Calculated properties

a-HfO2 (6.7 OH/nm²), reaction O-H* + Hf(MeCp)2Me(OMe) → O-Hf(MeCp)2(OMe)* + CH4 (Hf(MeCp)2Me(OMe) = methoxo(methyl)bis(methylcyclopentadienyl)hafnium) at a full inhibitor layer of ethanol (bound by EtOH + OH* → C2H5O* + H2O; 5.9 per nm²), supercell area of 1.19 nm² / optB88-vdW//r2SCAN+rVV10 (remark: not checked against measurements; a surface atom is drawn up, over an unknown barrier; one patch of a glass that a learned potential made) / adsorbed-product state energy with respect to the isolated reactants -0.46 eV / ΔE_rxn (separated reactants → separated products) -0.18 eV